First-principles data

Q: What does r2SCAN+U give for the (10-11) face of rhombohedral La2FeAlO6 (R-3) (terminated by O over a half layer of Al and LaO, from the bulk band edges)?
A: The electron affinity is 3.64 eV.

Task: estimate the HSE06 result for a pair made of Hf-site Sn and Hf-site Zr in monoclinic hafnium oxide (P21/c) (remark: shallow levels aren't counted).
Answer: highest stable charge 0 e and lowest stable charge -2 e

Q: What does r²SCAN give for the (100) face of half-Heusler ScPtSb (F-43m) (terminated by a half layer of Pt over ScSb, from the bulk band edges)?
A: The ionization potential is 4.09 eV.

Q: What does r2SCAN+rVV10 with HSE06 band edges give for Cd-site In in orthorhombic CsHoCdTe3 (Cmcm)?
A: The unpaired electrons (charge +1) is 0.00, the unpaired electrons (charge 0) is 1 and the unpaired electrons (charge -1) is 0.00.

Q: What does r2SCAN with HSE06 band edges give for Si vacancy in MgSiAsP (I212121) (remark: further charges may be stable)?
A: The emission width at 300 K (electron capture at charge +1) is 0.44 eV.

Q: What does HSE06 give for a La-on-Mg antisite defect in rhombohedral La2MgNiO6 (R-3) (remark: further charges may be stable)?
A: The transition level above valence band (+1/0) is 1.76 eV and the transition level below conduction band (+1/0) is 0.91 eV.

Q: What does r2SCAN+U give for the (001) face of Magnéli phase Ti8O15 (terminated by O over Ti2O)?
A: The surface energy is 1.31 J/m².

Q: What does r²SCAN give for the (20-1) surface of La2W2Si2C (C2/m) (ending in La over W)?
A: The work function is 2.37 eV.

Task: estimate the r²SCAN result for a single titanium impurity atom in B2 ruthenium aluminide (remark: it replaces Al).
Answer: heat of solution at saturation -0.04 eV, change of volume 2.4 Å³ per solute atom and strongest binding with a neighbouring vacancy -0.16 eV

Q: What does r2SCAN+rVV10 with HSE06 band edges give for Zn-site Al in orthorhombic ZnBeTe2 (Pmn21)?
A: The zero phonon line (hole capture at charge -1) is 1.64 eV, the relaxation energy (hole capture at charge -1) is 0.64 eV, the emission peak if radiative (hole capture at charge -1) is 1.00 eV and the emission width at 300 K (hole capture at charge -1) is 0.44 eV.

Q: What does r²SCAN give for a random solid solution of CoxRh1−xGa (x = 0.5) (Pm-3m)?
A: The mean nearest neighbour distances (Co–Ga) is 2.52 Å and the mean nearest neighbour distances (Rh–Ga) is 2.57 Å.

Task: estimate the HSE06 result for Si on Hf's site next to interstitial O in HfZrO4 (Pc) (an ordered alloy) (remark: some electrons of Si_Hf–O_i(-4) may be the host's own; Si_Hf–O_i(-4) may not be converged).
Answer: metastable transition level above valence band (-3/-4) 4.94 eV and metastable transition level below conduction band (-3/-4) 0.64 eV